Simulation summary

Crystal  Symmetry  Case  Method  Indium-115 quadrupole coupling constant eQV_zz/h [MHz]  Voronoi spin population of the atom [electrons]
bixbyite In2O3  -  N-N pair (N_O–N_O), charge +1, spin 1/2, about C2 symmetry, nucleus: In with 5 O at 2.11 to 2.24 Å and 1 N at 2.30 Å, 2.3 Å from the atom with the most spin, mean of 2 alike  DD-PBE0 on HSE06 geometries  -114  0.002
InGaZnO4  P2/m, #10  Zn-N pair (Zn_Ga–N_O), Ga and Zn ordered in rows, charge +3, spin 1/2, on the O site with 1 Ga and 3 In at a mean 2.15 Å, about C1 symmetry, nucleus: In with 5 O at 2.05 to 2.27 Å and 1 N at 2.28 Å, 2.28 Å from the atom with the most spin  r2SCAN on HSE06 geometries  142  0.009